First-principles data

r²SCAN run on pristine Al(100) after an uptake of 12.6 Cl atoms nm⁻², recoil ejection of AlCl from the surface, kick along the outward normal to the group fragment of 1 Al and 1 Cl as a whole with ligands that it shared with its neighbours, which has 4 Al-Al and 1 Cl-Al bonds to the surface and whose Al lies 3.74 Å below the highest atom, 1.27 nm² cell at 0 K finished: mean Al-Al anchoring bond length, pre-kick = 2.62 Å, d(Cl–Al) for the bond to the surface before the kick = 2.27 Å, Al–Cl distance inside the group before the recoil kick = 2.25 Å, sum of Bader charges over the group's atoms prior to recoil = -0.41 e, net Bader charge of the kicked aluminum atom prior to recoil = 0.42 e, avg. Bader charge (bonded Al neighbors, pre-kick) = 0.65 e